Simulation summary

Pb6S2SeTe3 [C2], neutral tellurium self-interstitial, 36-atom cell, from the pure elements / HSE06 hybrid DFT / E_f 1.98 eV
Pb7S3Se4 [C2/m], neutral selenium-on-sulfur antisite (site 2 of 2), 28-atom cell, from the pure elements / PET-OMat-S (machine-learned potential) / E_f -0.04 eV
MgCdZn5O7 [R3m], neutral cadmium-on-zinc antisite (site 3 of 5), 42-atom cell, from the pure elements / AM05 (remark: doubtful: it includes the strain energy of another functional's geometry) / E_f 1.00 eV
Ti6InBi [Pm-3], neutral vacant bismuth site, 32-atom cell, from the pure elements / r2SCAN meta-GGA / E_f 3.89 eV
wurtzstannite Cu2MnGeS4, neutral interstitial hydrogen, 32-atom cell, from the pure elements / MS1 (remark: doubtful: it includes the strain energy of another functional's geometry) / E_f 0.87 eV
palladium phosphide sulfide [P2_13], neutral phosphorus self-interstitial, 24-atom cell, from the pure elements / SOGGA11 (remark: doubtful: it includes the strain energy of another functional's geometry) / E_f 2.33 eV
Hf3TiSe8 [P-3m1], neutral Se vacancy (site 3 of 4), 36-atom cell, from the pure elements / PET-OMAD-S+D3(BJ) (machine-learned potential) / E_f 2.36 eV
Y2SiS [I41/amd], neutral Y vacancy, 32-atom cell, from the pure elements / PET-OMAD-S (machine-learned potential) / E_f 4.96 eV
Rh5NiIn6 [P2/m], neutral vacant rhodium site (site 2 of 3), 24-atom cell, from the pure elements / HSE06 hybrid DFT (remark: doubtful: it includes the strain energy of another functional's geometry) / E_f 1.26 eV
BaPtIrGe2 [I-4m2], neutral Ba vacancy, 25-atom cell, from the pure elements / r2SCAN meta-GGA / E_f 2.59 eV
SnGe7 [C2/m], neutral vacant germanium site (site 2 of 5), 32-atom cell, Ge-rich / PET-OMat-S (machine-learned potential) / E_f 1.80 eV
YCd2BiO6 [R3], neutral interstitial hydrogen, 30-atom cell, from the pure elements / DFT (PBEsol) / E_f -0.49 eV
ZnInGaSe3Te [P1], neutral selenium self-interstitial, 35-atom cell, from the pure elements / r2SCAN meta-GGA / E_f 1.33 eV
La2Zn4InGa3 [P-4m2], neutral N interstitial, 30-atom cell, from the pure elements / BEEF-vdW (remark: doubtful: it includes the strain energy of another functional's geometry) / E_f 0.57 eV
Hf4ZrSe8Te2 [P3m1], neutral vacant hafnium site (site 2 of 4), 45-atom cell, from the pure elements / HSE06+D3(BJ) (remark: doubtful: it includes the strain energy of another functional's geometry) / E_f 5.66 eV
Hf3Zr2CN4 [C2/m], neutral carbon-on-nitrogen antisite (next to 6 Hf), 30-atom cell, from the pure elements / DFT (PBEsol) / E_f 1.35 eV